We ran r2SCAN on a C interstitial in Ru (P63/mmc) (most favorable position, C 6-fold coordinated by Ru) and found that its shortest C-Ru interatomic distance is 2.00 Å and its distance from C to the nearest ideal Ru lattice site is 1.89 Å.